Simulation summary

PdCoO₂ delafossite(112̄0), thickness t = 8.4 Å by DFT-r2SCAN -> density of states within about 0.2 eV of the Fermi level 0.276 states/eV per atom
tungsten molybdenum silicide (W₂MoSi₆) (space group #12) by MACE-MPA-0 (machine-learned potential) -> shear modulus (Hill average) 193.4 GPa, Young's modulus (Hill average) 474.2 GPa
niobium molybdenum boride (NbMoB₄) (space group #191), (112̄0) slab, thickness t = 9.2 Å by DFT-PBEsol -> density of states within about 0.2 eV of the Fermi level 0.453 states/eV per atom
WMoS2Se2 (space group P3m1) by r2SCAN+D3(BJ) -> lattice constant a 3.232 Å, lattice constant c 25.42 Å
tin germanide (SnGe₉) (space group #8) by DFT-r2SCAN -> density of states within about 0.4 eV of the Fermi level 0.038 states/eV per atom
Hg₂SSe(101̄0) (space group #186), thickness t = 7.5 Å by DFT-PBE -> surface energy 0.17 J/m2
cubic gallium antimonide(110), thickness t = 8.8 Å by PBE+rVV10L -> electron affinity 4.07 eV; vs experimental value: electron affinity 4.06 eV (single crystal, (110) face, photoelectric threshold minus gap)
Li-Al compound Li₉Al₄ (space group #12), (001) slab, thickness t = 5.2 Å by DFT-PBEsol -> work function 2.90 eV
Cd₂HgSeTe₂ (space group #156), Br_Se, 1-in-4 replacement by DFT-PBEsol -> substitution energy 0.27 eV
tantalum tungsten silicide (TaWSi₄) (space group #12), (100) slab, thickness t = 4.0 Å by DFT-PBE -> density of states within about 0.2 eV of the Fermi level 0.755 states/eV per atom
potassium zinc arsenide (KZnAs) (space group #194), neutral As_Zn, periodic cell with 24 atoms by DFT-HSE06 (remark: doubtful: the moment doesn't fit the electron count, so bands are partly filled on this k-mesh) -> theoretical gap between filled and empty levels 0.000 eV, net spin moment of the cell 0.502 μB, largest spin moment on one atom 0.060 μB
AlOCl (aluminium oxychloride) (space group #59), two-dimensional crystal, 1-layer by PET-OMat-S+D3(BJ) (machine-learned potential) -> cleavage energy 0.23 J/m2
TaN, (11-20) film, about 7 Å thick, with V for the outermost Ta by DFT-PBEsol -> net moment 0.32 μB/atom
titanium tantalum silicide (TiTaSi₂) (space group #187), Ga_Si, 1-in-18 replacement by DFT-PBEsol -> substitution energy 0.40 eV
Na-Pb compound NaPb₃ (space group #221), In_Pb, x_In = 8.33% by DFT-PBEsol -> density of states within about 0.4 eV of the Fermi level 0.453 states/eV per atom
HfPd2 (space group I4/mmm), Pt substituting for Pd, 1 in 18 by DFT-r2SCAN -> lattice constant a 3.400 Å, lattice constant c 8.721 Å, mean distance from the doped site to its 10 nearest neighbours 2.832 Å, change in volume per atom 0.125 %